Computed values

The (100) surface of Ba3LaO4 [I4/mmm] (5.4 Å film) was studied in DFT (PBEsol), where its surface formation energy equals 0.28 J m-2.